Simulation summary

At the r2SCAN level, a randomly substituted solid solution of (Gd$_{x}$La$_{1-x}$)$_{2}$CuO$_{4}$ (x = 0.125) (I4/mmm) shows a formation energy per atom of -2.87 eV/atom.

At the r2SCAN level, the (10-11) surface of BaMo6S8 (R-3) (ending in Ba over S) shows a WF of 2.16 eV.

According to r2SCAN, a (1 0 0)-oriented surface of indium tantalum fluoride (InTaF$_{6}$) (Fm$\bar{3}$m) (outermost layer F, subsurface InTaF$_{4}$) has a calculated surface electronic gap of 3.81 eV.

At the r2SCAN level, the (101) surface of TbCo4B4 (P42/nmc) (ending in half a plane of Tb2B2 over Co, Co2B3, Co, Co, Co2B3, Co, Tb2B2 and Co) shows a directionally averaged tensile surface stress of 3.6 N/m.

At the r2SCAN+rVV10 with HSE06 band edges level, V$_{\mathrm{H}}$ in C$_{7}$H$_{6}$N$_{4}$Zn (C2/c) (Wyckoff position 8f (0.01, 0.24, 0.88), chemical potentials set by the host's decomposition products) shows a ΔH$_{f}$ (E$_{F}$ = E$_{VBM}$ + E$_{g}$/2) of 1.38 eV.

According to r2SCAN, a dilute Sc solute in SrPdIn2 (Cmcm) (remark: it replaces Sr; with a chemical potential of -1.25 eV for the replaced atom) has an enthalpy of solution from the pure element of -0.50 eV.

At the r2SCAN with HSE06 band edges level, Ta vacancy in TaRuAs (F-43m) shows a PL FWHM (300 K, hole capture, initial charge 0) of 0.23 eV.

According to r2SCAN with HSE06 band edges, interstitial H in Ba4TiN4 (P-1) (in equilibrium with the phases into which the crystal would decompose) has a defect formation energy at the valence band maximum (q = +1) of -0.56 eV, a defect formation energy at the valence band maximum (q = 0) of 0.74 eV and a defect formation energy at the valence band maximum (q = -1) of 1.54 eV.